HgAl2GeSb4 (I-42m), temperature: 300
functional: Boltzmann equation in r2SCAN
isotropic average of the lattice thermal conductivity tensor at 300 K (Boltzmann transport, r2SCAN meta-GGA): 4.77 W/(m K)
lattice thermal conductivity along the least conductive direction at 300 K (BTE, r2SCAN): 4.17 W/(m K)
κ_L,max/κ_L,min at 300 K (r2SCAN, BTE): 1.22
r2SCAN BTE mode-averaged phonon linewidth normalized by frequency at 300 K: 0.79 %
relative coherence contribution to the lattice thermal conductivity at 300 K (BTE, r2SCAN): 1.26 %

CuCrSnS3 (Pnma)
functional: r2SCAN+rVV10
bulk modulus B_0: 51 GPa

AlGe8Sb (Imm2)
functional: HSE06, with r2SCAN's spin-orbit correction
theoretical absorber energy bandgap (E_g) in the photodiode: 0.53 eV

tripotassium orthovanadate (K3VO4) (P213)
functional: r2SCAN+rVV10
calculated density: 2.80 g cm⁻³
energy relative to the most stable decomposition products: 13 meV/atom
cohesive energy E_c: 4.78 eV atom⁻¹

V8O (P42/mnm)
functional: phonons alone in r2SCAN, at 300 K
conduction-electron mean free path at 300 K calculated with r2SCAN plus any correction for spin-orbit interaction: 3.0 nm
resistivity due to electron-phonon scattering at 300 K: 40.33 micro-ohm cm

Cs2BeSnTe4 (Fddd)
functional: r2SCAN+rVV10
formation energy: -0.7 eV atom⁻¹

sulvanite-type copper vanadium telluride, temperature: 300, carriers: electrons, doping: 19
functional: r2SCAN's bands with HSE06's correction to the gap (with spin-orbit coupling)
theoretical E_gap with SO coupling: 1.01 eV

Li2Zr2N3 (R-3m)
functional: r2SCAN+rVV10
lowest plasma energy E_p over electric-field directions: 0.95 eV
second-highest principal plasma energy divided by the highest: 1
α_sol (flat surface): 57 %
visible light transmission (VLT) at 10 nm film thickness: 41 %
plasmonic quality factor −ε_1/ε_2 at 1064 nm: 0.34
reflectance (1064 nm): 69 %

Na2CuTiO4 (C2/m)
functional: r2SCAN+U
formation energy: -2.2 eV atom⁻¹

Nd3Au3As4 (I-43d), (110) surface, another cut
functional: r2SCAN meta-GGA
remark: may be polar
surface energy: 0.9 J/m²

TiOsIrAl (1 1 1) surface (F-43m)
functional: r2SCAN meta-GGA
remark: may be polar
surface energy: 3.5 J/m²

Ga2Se5 (C2)
functional: r2SCAN+rVV10
cell volume per atom: 25 Å3/atom